DFT results

the gas-phase reaction Hf(CH3O)(MeCp)2(CH3) + cyclo[OSiH2OSiH2] → Hf(OSiH2OSiH2(cyclo[C(CH3)CHCHCHCH]))(CH3O)(MeCp)(CH3) (second reactant: a molecular model of a siloxane ring of two Si; surface modeled: silica) was studied in ωB97X-D3(BJ), where its hafnium–carbon distance across the broken bond in the product equals 3.84 Å, its Hf-C Mayer BO (cleaved bond, product) equals 0.06, its Hf-O distance in the product (new bond) equals 1.97 Å, its Mayer bond order of the new Hf-O bond in the product equals 0.90, its Si-C distance in the product (new bond) equals 1.91 Å and its Mayer bond order of the new Si-C bond in the product equals 0.86.
A vacancy on the P sublattice adjacent to a Si atom occupying a Ga lattice site in gallium(III) phosphide (GaP) (defect charge -1, electron spin 1/2, point symmetry ~C1) was studied in HSE06 hybrid DFT (remark: a lower, rearranged state exists), where its net unpaired spin on all gallium atoms combined equals 0.60 electrons, its net unpaired spin on all phosphorus atoms combined equals 0.36 electrons and its net unpaired spin on all silicon atoms combined equals 0.05 electrons.